Calculations on the (10-10) face of Zn2Sr [No. 194] (slab thickness = 15.0 Å) with SOGGA (remark: doubtful: it includes the strain energy of another functional's geometry) yield a surface energy of 0.65 J/m².
Calculations on the (1 1 0) face of TlHgKTe [No. 216] (slab thickness = 8.5 Å) with DFT-r2SCAN (remark: doubtful: the cells may differ in a second way, such as a distortion that only some of them made, so their differences needn't come from the stated change) yield a surface energy of 0.20 J/m².
Calculations on the (1 1 0) face of TaLuO4 [No. 12] (slab thickness = 11.3 Å) with r²SCAN+rVV10 yield a surface energy of 0.94 J/m².
With DFT-r2SCAN, we obtain for the (1 0 0) face of ordered Mg0.8Zn0.2Se [No. 119] (slab thickness = 8.3 Å) a surface energy of 0.51 J/m².
With WC, we obtain for the (1 0 0) face of Cu3Ni [No. 139] (slab thickness = 7.1 Å) (remark: doubtful: it includes the strain energy of another functional's geometry) a surface energy of 2.31 J/m².
Calculations on the (10-11) face of Zn2MgN2 [No. 164] (slab thickness = 5.1 Å) with r²SCAN+D3(BJ) yield a surface energy of 1.35 J/m².
Calculations on the (1 1 0) face of RhNbZr2 [No. 123] (slab thickness = 9.3 Å) with DFT-HSE06 (remark: doubtful: it includes the strain energy of another functional's geometry) yield a surface energy of 1.85 J/m².
With DFT-r2SCAN, we obtain for the (0 1 0) face of Ag2Se [No. 62] (slab thickness = 7.2 Å) a surface energy of 0.45 J/m².
Calculations on the (110) surface of HfPd5In4 [P4/mmm] (7.0 Å film) with r²SCAN+SOC (remark: doubtful: it includes the strain energy of another functional's geometry) yield a surface energy of 0.99 J/m².
With DFT-HSE06, we obtain for the (11-20) face of Ru4WTi3 [No. 166] (slab thickness = 4.3 Å) (remark: doubtful: it includes the strain energy of another functional's geometry) a surface energy of 2.50 J/m².
Calculations on the (1 0 0) face of CaCsBr3 [No. 63] (slab thickness = 4.3 Å) with DFT-PBEsol yield a surface energy of 0.21 J/m².
Calculations on the (001) surface of Ba2PdO3 [Immm] (19.8 Å film) with MACE-MPA-0 (machine-learned potential) yield a surface energy of 0.49 J/m².
With MACE-MPA-0 (machine-learned potential), we obtain for the (10-10) face of Cu4Sc3Si2 [No. 189] (slab thickness = 21.9 Å) a surface energy of 1.67 J/m².
Calculations on the (1 1 0) face of MgSr4Ba5 [No. 123] (slab thickness = 6.1 Å) with MACE-MPA-0 (machine-learned potential) yield a surface energy of 0.27 J/m².
Calculations on the (1 1 0) face of ordered In0.6Al0.4P [No. 12] (slab thickness = 14.1 Å) with SOGGA (remark: doubtful: it includes the strain energy of another functional's geometry) yield a surface energy of 0.92 J/m².
With DFT-r2SCAN, we obtain for the (1 0 1) face of Al5Sc4Mg [No. 123] (slab thickness = 9.3 Å) a surface energy of 1.46 J/m².
With DFT-r2SCAN, we obtain for the (1 1 0) face of AlCoIrV [No. 216] (slab thickness = 8.3 Å) (remark: doubtful: it includes the strain energy of another functional's geometry) a surface energy of 2.43 J/m².
Calculations on the (1 0 0) face of Cu2Pd5Sb [No. 139] (slab thickness = 10.1 Å) with SevenNet-0 (machine-learned potential) yield a surface energy of 1.13 J/m².
With MACE-MPA-0 (machine-learned potential), we obtain for the (1 0 0) face of Mn2TmGe2 [No. 139] (slab thickness = 3.9 Å) a surface energy of 1.57 J/m².
With r²SCAN+SOC, we obtain for the (1 0 0) face of Zn3AuCa [No. 107] (slab thickness = 8.1 Å) (remark: doubtful: it includes the strain energy of another functional's geometry) a surface energy of 0.95 J/m².
With DFT-r2SCAN, we obtain for the (1 0 1) face of Al5CuNi4 [No. 123] (slab thickness = 8.5 Å) a surface energy of 2.35 J/m².
Calculations on the (1 0 0) face of CuPtMg4 [No. 97] (slab thickness = 12.8 Å) with DFT-HSE06 (remark: doubtful: it includes the strain energy of another functional's geometry) yield a surface energy of 1.14 J/m².
Calculations on the (1 0 0) face of Bi2HgSn2 [No. 127] (slab thickness = 12.9 Å) with DFT-PBEsol yield a surface energy of 0.32 J/m².
With MACE-MPA-0 (machine-learned potential), we obtain for the (1 0 0) face of Cu2RhTi [No. 139] (slab thickness = 5.3 Å) a surface energy of 1.93 J/m².